DFT results

At the SevenNet-l3i5 (machine-learned potential) level, Nd2Ir2O7 (neodymium iridium oxide) in Fd-3m (+3% biaxial strain in the (001) plane) shows an energy relative to the unstrained structure of 19.04 meV atom⁻¹ and a half-trace of the in-plane stress tensor (compression negative) of 7.745 GPa.
At the r2SCAN+D4 level, delta-MgB2H8 (+0.5% biaxial strain in the (100) plane) shows a harmonic average of the effective mass of holes over crystal directions of 1.939 m_e, an energy relative to the unstrained structure of -0.001 meV atom⁻¹ and a half-trace of the in-plane stress tensor (compression negative) of 0.205 GPa.
According to SevenNet-0 (machine-learned potential), CdZn2Ga2O6 (cadmium zinc gallium oxide) in R3m has a volume of 12.2 Å3/atom.
According to rSCAN, intermetallic Nb2Ru4CuAl3 in Amm2 has a density of states within about 0.2 eV of the Fermi energy of 0.497 states/eV per atom.
At the DFT-LDA level, Al1 C3 In1 N6 in R3c (remark: doubtful: it includes the strain energy of another functional's geometry) shows a ΔE_f of -0.42 eV/atom.
According to CHGNet 0.3.0 (machine-learned potential), intermetallic MnSn2 in I4/mcm has a lowest optical-branch frequency at the BZ center (negative for an imaginary mode) of 54.50 cm^-1.
According to DFT (PBEsol), Sc4 Se3 Te3 in C2 has a harmonic average of the effective mass of holes over crystal directions of 0.367 m_e.
At the DFT (PBE) level, Cu2O in Pn-3m (+3% shear strain between [001] and [110]) shows a lowest optical-branch frequency at the BZ center (negative for an imaginary mode) of 68.86 cm^-1.
At the SevenNet-0 (machine-learned potential) level, GaAlN2 in P3m1 (-3% biaxial strain in the (0001) plane) shows a volume of 10.7 Å3/atom.
According to r2SCAN meta-GGA, α-CoSO4 (+2.4% biaxial strain in the (100) plane, other dimensions held) has a largest atomic spin magnetic moment of 2.739 μB, an energy relative to the unstrained structure of 4.862 meV atom⁻¹ and a half-trace of the in-plane stress tensor (compression negative) of 3.448 GPa. As measured, unstrained CoSO4 (α, Cmcm) has an ordered moment of 3.3 μB (for Co, 4.2 K).
According to r2SCAN meta-GGA, intermetallic Rb3Sr in Pm-3m has a density of states within about 0.2 eV of the Fermi energy of 1.045 states/eV per atom and a mean magnitude of the group velocity on the Fermi surface of 5.172 10⁵ m/s.
According to PET-OMat-S (machine-learned potential), Al1 O6 Ru1 Sb2 in C2/m (at 12 GPa) has a volume of 11.2 Å3/atom.